Calculated properties

M-phase (P21/c) HfO₂ (110) film with 8 layers of metal ions and vacuum on both sides, 2×1 cell, bare by r2SCAN on r2SCAN+rVV10 geometries (remark: not checked against measurements) → surface energy σ (mean of both faces) 1.7 J m-2, energy measured from that of the bulk P21/c monoclinic structure 491.1 meV per cation, absolute electrostatic potential energy difference between the vacuum regions on either side of the slab 0.00 eV
isolated slab with 7 metal-atom layers built from bulk antipolar Pbca Hf₀.₅Zr₀.₅O₂ in the (100) orientation, indexed on a 10.0 × 5.2 × 5.1 Å cell, Hf and Zr in alternate planes, bare by one-shot HSE06 on r2SCAN+rVV10 orbitals and geometries (remark: not checked against measurements) → surface energy σ (mean of both faces) 1.9 J m-2, energy measured from that of the bulk P21/c monoclinic structure 506.1 meV per cation, bulk energy of the parent phase with respect to monoclinic P21/c bulk 54.8 meV per cation
a free-standing (100) film of 6 cation layers cut from monoclinic (P21/c) ZrO2, with 3 H2O taken up on each face per 28 Å² cell by one-shot HSE06 on r2SCAN+rVV10 orbitals and geometries (remark: the same calculation in r2SCAN+rVV10 missed its lab check) → surface energy σ (mean of both faces, relative to the crystal and free H2O at 0 K) -0.2 J m-2, ΔE per adsorbed H₂O with respect to the clean film (negative when adsorption is favored) -1.076 eV
free-standing brookite TiO₂(111) slab with 4 cation layers, indexed on a 9.2 × 5.4 × 5.1 Å cell, bare by r2SCAN on r2SCAN+rVV10 geometries (remark: not checked against measurements) → surface energy σ (mean of both faces) 1.0 J m-2, absolute electrostatic potential energy difference between the vacuum regions on either side of the slab 0.00 eV
Al in Fm3̄m, No. 225, (221) surface, unreconstructed, vicinal to (111) by PBEsol (remark: not checked against measurements) → surface energy σ 1.1 J m-2; vs observed: Al (Fm-3m): mean surface energy = 0.98 J/m²
RuAl in Pm-3m, (111) surface, outer planes as cut: Ru/Al/Ru/Al at depths of 0.0/0.9/1.7/2.6 Å by r2SCAN+rVV10//rev-vdW-DF2 (remark: not checked against measurements) → surface energy σ (at mid-range chemical potentials) 3.6 J m-2
a free-standing (100) film of 10 cation layers cut from rutile (P42/mnm) SnO2, bare by one-shot HSE06 on r2SCAN+rVV10 orbitals and geometries (remark: not checked against measurements) → surface energy σ (mean of both faces) 1.3 J m-2, formation energy from the bulk rutile polymorph (P42/mnm) 254.7 meV per cation
CoSi2 in Fm-3m, (111) surface, outer planes as cut: Si/Si/Co/Si at depths of 0.0/1.5/2.3/3.1 Å by RPBE//rev-vdW-DF2 (remark: not checked against measurements) → surface energy σ (at mid-range chemical potentials) 1.7 J m-2
free-standing (101̄0)-cut membrane of corundum-structured Al₂O₃ (R3̄c) comprising 8 cationic layers, indexed on a 4.8 × 4.8 × 13.0 Å cell, bare by one-shot HSE06 on r2SCAN+rVV10 orbitals and geometries (remark: not checked against measurements) → surface energy σ (mean of both faces) 2.2 J m-2, energy relative to the bulk α (corundum, R-3c) phase 531.5 meV per cation
Al3Ti in I4/mmm, (103) surface, outer planes as cut: Al/Al/Al/Ti at depths of 0.0/0.6/1.1/1.7 Å, axes: 3.8 × 3.8 × 8.6 Å by rev-vdW-DF2 (remark: not checked against measurements) → surface energy σ (at mid-range chemical potentials) 1.6 J m-2, surface energy σ (Al-poor limit) 1.8 J m-2, surface energy σ (Al-rich limit) 1.5 J m-2